Simulation summary

| Formula | Symmetry | Case | Theory | Remark | Result |
|---|---|---|---|---|---|
| triclinic SrAsF7 | P-1 | (1 -1 0) facet, outermost layer F, subsurface F and F, from the bulk band edges | HSE | - | CBM depth below vacuum 3.84 eV |
| CdSe0.886S0.114 | F-43m | random alloy | HSE | - | theoretical bandgap energy 1.57 eV |
| C-type yttrium sesquioxide | - | defect pair of substitutional germanium on the yttrium site and substitutional nitrogen on the oxygen site | HSE | Ge_Y–N_O(+5) may not be converged | complex binding energy ((Ge_Y–N_O)^{•••••} formed from Ge_Y^{•} + N_O^{••••}, > 0 is attractive) 0.20 eV |
| triclinic ordered Ge0.3125Si0.6875 | P1 | (0 1 0) facet, outermost layer Ge, subsurface Si and Ge, from the bulk band edges | r²SCAN | - | CBM depth below vacuum 4.24 eV |
| orthorhombic WO3 (tungstia) | Pbcn | electron self-trapping | r²SCAN | no self-trapped carrier was found | polaron stabilization energy 0.00 eV |
| cubic C (carbon) | Fd-3m | defect pair of a substitutional tin impurity and a hydrogen interstitial defect | HSE | - | complex binding energy (Fermi energy at the valence band edge, > 0 is attractive) 1.05 eV; complex binding energy (Fermi energy at mid-gap, > 0 is attractive) -0.07 eV; complex binding energy (Fermi energy at the conduction band edge, > 0 is attractive) -0.10 eV; complex binding energy (neutral pair from neutral constituents, > 0 is attractive) -0.25 eV |
| alpha-quartz germanium(IV) oxide | P3121 | germanium–oxygen divacancy | r²SCAN | the host may rearrange around v_Ge–v_O(0); v_Ge–v_O(0) may not be converged; v_Ge–v_O can rearrange into a lower defect | metastable (0/-1) defect level above the top of the valence band 2.94 eV |
| monoclinic Zn3TeS2 | Cc | substitutional lithium on the zinc site, 4a site at (0.04, 0.24, 0.5) | r2SCAN with HSE06 band edges | further charges may be stable | E_ZPL (electron capture, initial charge 0) 2.12 eV |
| triclinic BaSi7P10 | P1 | barium self-interstitial | HSE | further charges may be stable | (+2/+1) defect level above the top of the valence band 1.27 eV; (+2/+1) defect level below the bottom of the conduction band 0.11 eV; (+1/0) defect level above the top of the valence band 1.35 eV; (+1/0) defect level below the bottom of the conduction band 0.03 eV |
| wurtzite-kesterite ZnAg2SiS4 | - | silicon-on-zinc antisite defect | r2SCAN with HSE06 band edges | further charges may be stable | (+2/0) defect level above the top of the valence band 1.44 eV; (+2/0) defect level below the bottom of the conduction band 1.52 eV |
| cubic Ti4ON3 | Pm-3m | neutral oxygen vacancy, O-rich growth conditions | r²SCAN | - | E_f (unrelaxed) 4.72 eV; Δμ_tot 0.0 μ_B |
| Ba4HfTi3O12 | I4mm | (100) surface, ending in HfTi3O8 over Ba4O4, from the bulk band edges | HSE | - | valence band maximum below the vacuum level 7.21 eV |
| orthorhombic ordered Hg0.25Zn0.75Te | Pmn21 | (1 0 0) facet, outermost layer HgZnTe2, subsurface Te, from the bulk band edges | HSE | - | CBM depth below vacuum 3.76 eV |
| rhombohedral PbSnTe2 (lead tin telluride) | R3m | tin vacancy, growth conditions most conducive to defect formation | r2SCAN+rVV10 with HSE06 band edges | - | defect formation energy with EF halfway between the VBM and CBM -0.32 eV |
| monoclinic Al2Te5 (aluminum telluride) | C2/m | substitutional antimony on the tellurium site, 2a site at (0, 0, 0) | HSE | - | (+1/0) defect level above the top of the valence band 0.56 eV; (+1/0) defect level below the bottom of the conduction band 0.87 eV; (0/-1) defect level above the top of the valence band 0.78 eV; (0/-1) defect level below the bottom of the conduction band 0.65 eV |
| tetragonal LiY(BH4)4 (lithium yttrium borohydride) | P-42m | - | r2SCAN+rVV10 | - | electron affinity (EA) of a single layer 2.02 eV; out-of-plane distance between a layer's outermost nuclei 3.63 Å; monolayer strain on release from the crystal 0.0 %; interlayer distance in the bulk crystal 5.54 Å; shortest interlayer contact distance d_min 2.51 Å |
| orthorhombic Sr3Sn2O7 (strontium tin oxide) | Cmcm | diffusion of interstitial strontium, ion charge: 2, path: the easiest | HSE06 on a learned potential's paths | - | E_mig 1.10 eV |
| monoclinic MgTi2O10P2 | P21/c | substitutional aluminum on the magnesium site | r2SCAN with HSE06 band edges | further charges may be stable | unpaired-electron count n_unp at a net charge of +1 0.00; unpaired-electron count n_unp at a net charge of 0 1 |
| ferroselite (iron diselenide) | - | hydrogen interstitial defect, growth conditions most conducive to defect formation | r2SCAN with HSE06 band edges | - | formation energy (charge +1, Fermi level at VBM) 1.19 eV; formation energy (charge 0, Fermi level at VBM) 2.60 eV; formation energy (charge -1, Fermi level at VBM) 3.41 eV |
| TlBaVO4 | Pnma | (100) surface, ending in Tl over 3 O (out of VO3), V (out of VO3) and Ba2O2, from the bulk band edges | HSE | - | CBM depth below vacuum 2.25 eV |
| cubic dimagnesium germanide | - | (1 1 1) facet, outermost layer Mg, subsurface Ge, from the bulk band edges | r²SCAN | - | CBM depth below vacuum 2.79 eV |
| orthorhombic Cd3TeS2 | Fdd2 | (0 1 0) facet, outermost layer S, subsurface Cd2Te | r2SCAN+rVV10 | - | surface energy 0.44 J m-2 |
| inverse spinel magnesium gallium oxide | Imma | gallium-on-magnesium antisite defect, growth conditions most conducive to defect formation | r2SCAN with HSE06 band edges | - | defect formation energy with EF halfway between the VBM and CBM -1.48 eV |
| rhombohedral ordered PbZr0.5Ti0.5O3 | R3m | nickel interstitial defect | HSE | further charges may be stable | (+4/+3) defect level above the top of the valence band 0.31 eV; (+4/+3) defect level below the bottom of the conduction band 3.58 eV; (+3/+2) defect level above the top of the valence band 0.98 eV; (+3/+2) defect level below the bottom of the conduction band 2.91 eV; (+2/+1) defect level above the top of the valence band 2.10 eV; (+2/+1) defect level below the bottom of the conduction band 1.79 eV |
| rhombohedral MgAl2S4 (magnesium thioaluminate) | R-3m | sulfur vacancy, Wyckoff position 6c at (0, 0, 0.3) | r2SCAN+rVV10 with HSE06 band edges | further charges may be stable | E_ZPL (electron capture, initial charge +2) 1.62 eV; lattice relaxation energy for electron capture by the +2 charge state 1.33 eV |
| monoclinic Ba2Sb2O2Se3 | C2/m | (0 0 1) facet, outermost layer a half-occupied layer of Se, subsurface Sb, Se and O, from the bulk band edges | HSE | - | valence band maximum below the vacuum level 5.23 eV |
| trigonal MnCoGe (manganese cobalt germanide) | P3m1 | P in dilute solid solution | r²SCAN | it replaces Ge | ΔH_soln (at solute saturation) 0.30 eV; solute relaxation volume -4.7 Å³ per solute atom |
| monoclinic PdPtS4 (palladium platinum sulfide) | C2/m | - | r2SCAN+rVV10 | - | energy cost of exfoliation per unit area (ΔE_exf) 19.8 meV Å⁻²; E_exfol/atom 71 meV per atom; interlayer binding energy for an energetically more favourable stacking 22.3 meV Å⁻² |
| grossite (monocalcium dialuminate) | - | oxygen self-interstitial | r2SCAN with HSE06 band edges | further charges may be stable | (0/-1) defect level above the top of the valence band 2.50 eV; (0/-1) defect level below the bottom of the conduction band 3.32 eV; (-1/-2) defect level above the top of the valence band 2.90 eV; (-1/-2) defect level below the bottom of the conduction band 2.92 eV |
| monoclinic C4H5LiO2 | C2/c | (2 0 -1) facet, outermost layer H (out of H3CO), subsurface HC, H, C, H2CO (out of H3CO) and LiC, from the bulk band edges | r2SCAN+rVV10 | - | CBM depth below vacuum 2.32 eV |
| CrVO4-type indium orthophosphate | - | oxygen self-interstitial | HSE | further charges may be stable | (0/-2) defect level above the top of the valence band 3.37 eV; (0/-2) defect level below the bottom of the conduction band 1.09 eV |
| ZrO2 | - | H migration by the interstitial mechanism, tetragonal, charge +1 | CCSD(T) embedded in RPA+ | this method missed its lab check | migration energy barrier for 3D percolation 0.36 eV |